detailed balance with unit sticking on optB88-vdW//rev-vdW-DF2 run on SiHF3 adsorbed on Ru/Si-terminated CsCl-type RuSi(110) (remark: the same calculation in rev-vdW-DF2 missed its lab check on binding energies; a pose with a barely broken bond is lower; some starts fell apart, so it may be short-lived) finished: log10 of the desorption rate constant in s⁻¹ (200 °C) = 12.8, log10 of the desorption rate constant in s⁻¹ (300 °C) = 13.1, log10 of the desorption rate constant in s⁻¹ (400 °C) = 13.2
r2SCAN+rVV10 on rev-vdW-DF2 geometries run on bare α-Al2O3(0001), ordered monolayer of the sulfonic acid C4H10O3S (R-SO3H → RSO3* + H*, R = butyl, H* on a surface anion) (remark: this kind of calculation missed its lab check) finished: packing density with the lowest energy per molecule (out of 2.56, 3.41 and 5.11) = 2.56 molecules/nm²
PBEsol ΔSCF on r2SCAN geometries run on alpha-quartz SiO2 [P3221], Na–N defect pair (Na_i–N_O), charge 0, atom: Na with 5 O at 2.19 to 2.64 Å, 1 N at 2.32 Å and 3 Si at 2.79 to 2.82 Å, part of the defect (remark: such values missed their lab check, which had only other elements) finished: core-level Na 1s binding-energy shift (relative to interstitial Na at charge +1) = -1.54 eV
r2SCAN-D4//ωB97X-D3(BJ) run on reactant complex of the gas-phase abstraction Pt(CH3)2(cod) + Cl → Pt(cyclo[CH2CH2CHCHCH2CHCHCH])(CH3)2 + HCl, doublet; cod: 1,5-cyclooctadiene (remark: not checked against measurements) finished: enthalpy at 298 K relative to the separated reactants = -153.0 kJ/mol
rev-vdW-DF2 run on Ru(acac)3 adsorbed on Ru(0001) precovered with 5.7 NH per nm², 1.59 nm² cell, acac: acetylacetonate finished: net Bader charge on the adsorbate = -1.10 e, work function change on adsorption = -0.40 eV, highest harmonic wavenumber of the adsorbate = 3100 cm-1
r2SCAN+rVV10 run on initially bare amorphous InGaZnO4, after replacing 6.0 O per nm² by 2 F each, 1.16 nm² cell (remark: from a provisional projection; one patch of a glass that a learned potential made) finished: mean ICOHP of the intact back bonds to O before the modification (surface Zn bonded to 2 F of the added atoms) = -1.72 eV, mean ICOHP of the intact back bonds to O after the modification (surface Zn bonded to 2 F of the added atoms) = -1.70 eV
harmonic transition-state theory on optB88-vdW//rev-vdW-DF2 run on reaction Si2H6* → 2 SiH3* on Si-terminated C49-TiSi2(021) (axes a < c < b) (remark: the same calculation in rev-vdW-DF2 missed its lab check on barriers; the path may rise further; only an estimate, as no saddle converged; further bonds break past the saddle) finished: log10 of the forward rate constant in s⁻¹ (200 °C) = 10.5, log10 of the forward rate constant in s⁻¹ (300 °C) = 10.8, log10 of the forward rate constant in s⁻¹ (400 °C) = 11.0, log10 of the backward rate constant in s⁻¹ (300 °C, per site at unit coverages) = -1.2, log10 of the reaction probability per collision from the gas (300 °C) = -2.0
LAK on r2SCAN geometries run on amorphous oxide with a metal composition of In:Ga:Zn = 2:1:2, O atom (bonded to 1 Ga and 2 Zn; 3.18 Å from the defect) at an O vacancy (charge 0; the missing O was bonded to 2 In and 2 Zn; nearest metals Zn at 1.8 Å, In at 1.9 Å, Zn at 2.2 Å, In at 2.5 Å and In at 2.9 Å) (remark: such values missed their lab check; a learned potential made the glass; it may ionize in a larger cell) finished: quadrupole coupling C_Q of ¹⁷O = 4.13 MHz
r2SCAN+rVV10//rev-vdW-DF2 run on surface reaction Al(CH3)3Cl(ads) + MoOCl3(ads) → Al(CH3)2Cl(ads) + MoO(CH3)Cl3(ads) on Mo(321) (remark: the same calculation in rev-vdW-DF2 missed its lab check; only an estimate, as no saddle converged; further bonds break past the saddle) finished: activation barrier from the separately adsorbed reactants = 0.89 eV
LAK on r2SCAN geometries run on amorphous In-Ga-Zn oxide (In:Ga:Zn = 2:1:3), In atom (bonded to 6 O; 3.05 Å from the defect) at interstitial H (charge -1; as H on metal; nearest metals Zn at 1.7 Å, In at 2.0 Å, Zn at 3.0 Å, In at 3.0 Å and Zn at 3.5 Å) (remark: such values missed their lab check, which had only other elements; a learned potential made the glass; usually not the lowest form at this charge) finished: quadrupole coupling C_Q of ¹¹⁵In = -311 MHz
ωB97M-V//ωB97X-D3(BJ) run on gas-phase reaction C6H5NH2 + SiH(NH2)3 → H2 + Si(NH2)3(NHC6H5), second reactant: a molecular model of a hydride on nitride; surface modeled: silicon nitride (remark: not checked against measurements) finished: reaction enthalpy at 298 K = -67.9 kJ/mol, Gibbs energy of reaction at 100 °C and 1 bar = -45.0 kJ/mol, Gibbs energy of reaction at 200 °C and 1 bar = -38.6 kJ/mol, Gibbs energy of reaction at 300 °C and 1 bar = -32.3 kJ/mol, Gibbs energy of reaction at 400 °C and 1 bar = -26.2 kJ/mol
LAK + Landauer transport run on the asymmetric 81° grain boundary (5 -2 2)/(-9 5 -6) in L10 TiAl (remark: the same calculation in r2SCAN missed its lab check on pure metals' clean boundaries; without spin, though a magnetic state lies lower) finished: specific resistance = 1.58 fΩ m², mean electron reflection probability = 57.1 %, Landauer conductance per area = 0.3609 ×10¹⁵ S/m²
DD-r2SCAN + one-dimensional multiphonon theory with HSE06 coupling run on zircon-type HfSiO4, P-on-Si substitution, spin-polarized, total moment 1 μB at charge state -2 and 0 μB at charge state -3 (remark: one charge is never the lowest (negative U); it has rearranged away from the named sites; one vibration describes it poorly; the repulsion is overstated; such values missed their lab check badly, and real capture can be far faster) finished: direct multiphonon capture cross-section at 300 K (electron capture at charge -2) = 5e-21 cm²
binary-encounter-Bethe (BEB) theory on Hartree-Fock orbitals with an ωB97M-V threshold run on gaseous GeCl3(SMe), name: trichloro(methanethiolato)germane (remark: not checked against measurements) finished: electron-impact ionization rate coefficient (Maxwellian electrons, kT = 2 eV) = 3.2e-16 m³/s, electron-impact ionization rate coefficient (Maxwellian electrons, kT = 3 eV) = 3e-15 m³/s, electron-impact ionization rate coefficient (Maxwellian electrons, kT = 5 eV) = 2.2e-14 m³/s, electron-impact ionization rate coefficient (Maxwellian electrons, kT = 10 eV) = 1.2e-13 m³/s
rev-vdW-DF2//r2SCAN+rVV10 run on hydroxylated monoclinic ZrO2(-111), with 4.5 bridging OH per nm², reaction O-H* + ZrCp(NMe2)3 → O-Zr(C5H5)(NMe2)2* + HNMe2 (first ligand exchange), 1.33 nm² cell (remark: not checked against measurements; a more strongly bound state lies off this path) finished: adsorption energy before reaction (negative if bound) = -1.03 eV
RPBE on rescaled r2SCAN geometries run on one additional H atom incorporated in an amorphous Ni50Zr50 matrix, averaged over cells, 50% occupancy of the most stable site in equilibrium with ideal H2 gas (remark: the same calculation in r2SCAN missed its lab check on diffusion barriers; the glass itself settled at a site, which makes this unsure; a learned potential made the glass) finished: log10 of the gas pressure in bar (25 °C) = -14.6, log10 of the gas pressure in bar (100 °C) = -10.3, log10 of the gas pressure in bar (400 °C) = -2.6
ωB97M-V//PBE0-D3(BJ) run on the gas-phase reaction As(OiPr)3 → As(OH)(OiPr)2 + propene (remark: not checked against measurements) finished: activation enthalpy at 298 K (one step) = 241.0 kJ/mol, Gibbs energy of activation at 298 K and 1 bar (one step) = 239 kJ/mol, Gibbs energy of activation at 500 K and 1 bar (one step) = 237 kJ/mol, Gibbs energy of activation at 700 K and 1 bar (one step) = 235 kJ/mol
r2SCAN-D4/SMD//B3LYP-D4 run on aqueous GaCl2(H2O)-SbH2 + HBr reaction (Ga–Sb cleavage, GaSb cluster model), microsolvated by 3 additional H2O, c(preassociated etchant) = 1 mol/L, entering ligand first adds to the metal center (remark: this method missed its lab check; includes the metal's uptake of water; the metal may hold too few waters) finished: Gibbs energy of the first transition state relative to the separated reactants (Ga-Br forms and Ga-O breaks, 25 °C) = 35.4 kJ/mol, Gibbs energy of the first intermediate relative to the separated reactants (with the bond whole and a new group other than water on the metal, 25 °C) = -6.7 kJ/mol, Gibbs energy of the second transition state relative to the separated reactants (H transfer, 25 °C) = 61.3 kJ/mol, Gibbs energy of the second intermediate relative to the separated reactants (with the bond whole and a new group other than water on the metal, 25 °C) = 45.7 kJ/mol, Gibbs energy of the third transition state relative to the separated reactants (Ga-Sb breaks, 25 °C) = 55.9 kJ/mol, Gibbs energy of the product complex relative to the separated reactants (25 °C) = -4.5 kJ/mol
rev-vdW-DF2 on r2SCAN+rVV10 geometries run on one Re atom on freestanding graphene containing a 55-77 Stone-Wales defect (remark: the same calculation in r2SCAN+rVV10 missed its lab check) finished: energy relative to an adatom on the pristine sheet (at its deepest site) = -2.96 eV, energy relative to an adatom on the pristine sheet (at the transition state for passing through) = 0.12 eV
ωB97M-V without VV10//ωB97X-D3(BJ) run on gaseous SnF(OH)3, name: fluorotrihydroxotin finished: dipole moment = 1.38 D
LDA run on Mg-doped polar orthorhombic HfO2 (Pca2₁) with Mg on 6.25% of cation sites and charge-compensating vacancies on 3.12% of O sites, film orientation (001), biaxial strain +2%, alloy model: one Hf30Mg2O62 SQS, domain state: single, tensor axes: 1 = long axis, 3 = P direction from the fluorite reference (remark: not checked against measurements) finished: elastic constant C11 = 316 GPa, elastic constant C22 = 367 GPa, elastic constant C33 = 367 GPa, elastic constant C23 = 119 GPa, elastic constant C13 = 101 GPa, elastic constant C12 = 106 GPa
r2SCAN+rVV10 run on Sr-doped polar orthorhombic ZrO2 (Pca2₁) with Sr on 3.12% of cation sites and charge-compensating vacancies on 1.56% of O sites, (001) film, -1% epitaxial strain, one Zr31SrO63 SQS supercell finished: volume per cation site = 33.70 Å³, mean polar displacement of the anions from their fluorite sites = 0.291 Å, mean in-plane stress (positive if tensile) = -4.4 GPa
B3LYP-D4/C-PCM with no outer waters run on aqueous-phase [Al(NH2OH)(OH)(H2O)4]2+, octahedral, singlet, ligand bound by 1 O on N, protonated at amine N; ligand, in any protonation state: hydroxylamine finished: bond length from Al to the ligand's O on N = 1.866 Å, bond length from Al to hydroxide = 1.786 Å, shortest bond length from Al to water = 1.945 Å, longest bond length from Al to water = 1.974 Å
RPBE + dilute-defect thermodynamics run on orthorhombic RhSi [Pnma], 0.2 at.% Si-rich (remark: the same calculation in r2SCAN missed its lab check on diffusion in compounds; a lower path may exist) finished: effective activation energy at 300 °C of diffusion by the Rh vacancy, formation plus migration (along a) = 3.00 eV, effective activation energy at 300 °C of diffusion by the Rh antisite-vacancy pair, formation plus migration (along a) = 9.92 eV, effective activation energy at 300 °C of diffusion by the Si antisite-vacancy pair, formation plus migration (along a) = 2.71 eV, effective activation energy at 300 °C of diffusion by the divacancy, formation plus migration (along a) = 4.51 eV, effective activation energy at 300 °C of diffusion by the Rh interstitial, formation plus migration (along a) = 6.17 eV, effective activation energy at 300 °C of diffusion by the Si interstitial, formation plus migration (along a) = 2.72 eV